| Crystal | Symmetry | Case | Theory | Remark | Result |
|---|---|---|---|---|---|
| Mo(321) with adsorbed MoOI2 | - | - | detailed balance with unit sticking on rev-vdW-DF2 | this method missed its lab check on binding energies; a bond is so stretched that an adsorbate may be little more than its pieces; some starts fell apart, so it may be short-lived | log₁₀ of the desorption rate coefficient in s⁻¹ at 200 °C -59.8; log₁₀ of the desorption rate coefficient in s⁻¹ at 300 °C -46.1; log₁₀ of the desorption rate coefficient in s⁻¹ at 400 °C -36.5 |
| silver | Fm-3m | atomic sulfur adsorbed on the (111) surface, unreconstructed vicinal (557) surface with A-type steps (close-packed, square microfacet), terrace width 14.1 Å, one S per 8.6 Å of step length, S in the hcp hollow site at the terrace center, bound to 3 terrace Ag atoms | DFT-PBEsol | - | z − z(unrelaxed terrace) 1.73 Å; shortest sulfur-silver distance 2.42 Å |
| gas-phase reaction CH3CH2CH2CH2CH3 → CH3CH2CH2CH2 + CH3 | - | - | RPBE//PBE0-D3(BJ) | not checked against measurements | ΔH_rxn at 298 K 332.5 kJ/mol |
| wurtzite Al0.75Sc0.25N with 12.5% In on the cation sublattice | - | no applied stress, one SQS realization with cell contents Al30Sc12In6N48 | DFT-HSE06 | the same calculation in r2SCAN+rVV10 missed its lab check | electromechanical coupling factor kt² 13.4 % |